- Hf2C (space group R-3m): r2SCAN meta-GGA theoretical density 12.50 g/cm3, energy relative to the most stable decomposition products 38 meV/atom, cohesive energy 7.52 eV/atom, density of states at the Fermi level 0.65 per eV per atom
- LiAgSe (space group P4/nmm): HSE06 hybrid DFT calculated band-gap energy 1.60 eV
- Ir5Cu2SiB2 (space group P4/mbm): a learned potential, quasi-harmonic to first order, on a structure that the potential relaxed and DFT didn't linear thermal expansion coefficient α_c at 300 K calculated with a machine learning interatomic potential 7.5 10⁻⁶/K
- beta-lead(II) tellurite: r2SCAN meta-GGA calculated band-gap energy 3.18 eV
- ferroelectric lithium metatantalate (space group R3c): G₀W₀@r2SCAN min. E_g^dir (G0W0, r2SCAN start) 5.93 eV, lowest direct bandgap relative to the fundamental bandgap (one-shot GW from r2SCAN) 0.03 eV; vs measured: smallest direct gap 4.9 eV (298 K)
- Na2Ni3S4 (space group Fmmm): r2SCAN meta-GGA (remark: without LO-TO splitting) highest-frequency Γ mode without LO–TO splitting 387 cm⁻¹
- AgGa2O4H (space group R-3m): a symmetry test for piezoelectricity maximum shear-mode piezoelectric charge coefficient 0.0 pC/N
- beta-Si3N4 (space group P63/m): an independent-particle absorption spectrum (r2SCAN+rVV10, shifted to HSE06's gap) birefringence at a wavelength of 589 nm 0.013, RI at 589 nm 1.98, calculated blueshift of the optical absorption onset from the electronic band gap 0.78 eV; vs measured: refractive index 2.02 (β, single crystal, at 589 nm, in the basal plane, immersion)
- ordered Zr0.5Ti0.5O2 (space group Pc): r2SCAN meta-GGA theoretical density 5.21 g/cm3, energy relative to the most stable decomposition products 9 meV/atom, cohesive energy 7.15 eV/atom; vs measured: Zr0.5Ti0.5O2 (orthorhombic, Pbcn): density 5.15 g/cm³ (theoretical density from unit cell)
- TlBi3O4I2 (space group Amm2): r2SCAN meta-GGA electronic contribution to the dielectric constant from r2SCAN 6.27
- HfRe2 (space group Fd-3m): r2SCAN meta-GGA theoretical density 17.83 g/cm3, energy relative to the most stable decomposition products 48 meV/atom, cohesive energy 7.54 eV/atom, density of states at the Fermi level 0.95 per eV per atom
- orthorhombic lanthanum orthotantalate: r2SCAN+rVV10 minimum optical vibrational frequency 55 cm⁻¹, highest Γ-point phonon frequency including LO–TO splitting 852 cm⁻¹, total width of the hyperbolic bands 629 cm⁻¹, ω_min of the polar optical modes 79 cm⁻¹